Simulation summary

Crystal & Space group & Case & Method & Remark & Result \\
\hline
In6P3AsSb2 & P3m1 & - & LDA & - & V/N 28.2 Å3/atom \\
tetragonal I1 La3 O4 & #123 & - & DD-PBE0+SOC & - & calculated minimum direct band gap 4.593 eV \\
tetragonal Ca1 In2 Se4 & #97 & - & PBEsol & without LO-TO splitting & highest optical phonon frequency at Γ 243 cm⁻¹ \\
orthorhombic Al3 As2 P1 & #44 & P = 2 GPa & GFN1-xTB (tight binding) & - & V/N 20.9 Å3/atom \\